DFT results

| Formula | Symmetry | System | Method | Remark | Result |
|---|---|---|---|---|---|
| RhAu$_{7}$ | Fm$\bar{3}$m, cubic | Ga-for-Au substitution (next to 12 Au), site fraction 1/28 | optB88-vdW | - | DOS near E$_{F}$ (about ±0.4 eV) 0.579 states/eV per atom |
| Hf2Zr4GaSb2 | Amm2 | - | r2SCAN meta-GGA | - | transverse sound velocity v$_{t}$ of the polycrystalline aggregate 2.730 km/s; Debye temperature (elastic) 324.3 K |
| Sc$_{2}$Zn$_{2}$O$_{5}$ | P$\bar{3}$m1, trigonal | (10$\bar{1}$0) slab, film 11.0 angstroms in thickness | HSE06 hybrid DFT | - | calculated VBM–CBM gap 3.46 eV |
| Zr$_{2}$PtNi | Pmn2$_{1}$, orthorhombic | - | GGA-PBEsol | - | E$_{f}$ -0.78 eV per atom |
| ZnHfN$_{2}$ | P3m1, trigonal | (11$\bar{2}$0) slab, film 4.8 angstroms in thickness | HSE12 | doubtful: it includes the strain energy of another functional's geometry | surface energy 1.83 J/m² |
| HfTiZnGa | I$\bar{4}$m2, tetragonal | neutral Hf vacancy, 32-atom cell, chemical potentials of the pure elements | MACE-MPA-0 (machine-learned potential) | - | E$_{f}$ 1.85 eV |
| FeCo$_{2}$Ni$_{2}$ | I4mm, tetragonal | Au-for-Co substitution (next to 8 Co and 4 Fe), site fraction 1/18 | MACE-MPA-0 (machine-learned potential) | - | energy of substitution 0.76 eV |
| CeCoGe$_{3}$ | - | thin film exposing the (100) face, thickness: approx. 11 Å | GGA-PBEsol | - | unit cell dimension a 4.253 Å; b lattice parameter 9.633 Å; mean nearest-neighbour (NN) spacing 2.428 Å; height difference Δz between the highest and lowest atoms 8.763 Å |